formula, space group, functional, electronic density of states near the Fermi level (within about 0.2 eV) [states/eV per atom]
Al₃CaRu₂, "P4/mmm, No. 123", r2SCAN+rVV10, 0.482
AgLuO, "P4/nmm, No. 129", PBEsol+SOC, 0.178